First-principles data

1. face-centered cubic Pt: EAM (force field) shear modulus (Hill average) 62.12 GPa, Young's modulus (Hill average) 173.6 GPa, elastic constant C11 341.8 GPa, elastic constant C12 250.0 GPa, elastic constant C44 76.07 GPa; vs measured: shear modulus = 63.7 GPa (fcc), Young's modulus = 173 GPa (fcc), C11 = 347 GPa (cubic, single crystal, 298 K), C12 = 251 GPa (fcc), C44 = 76.5 GPa (fcc)
2. RuPd₃Pt₂Si₃ (Pm): vdW-DF density of states within about 0.2 eV of the Fermi level 0.401 states/eV per atom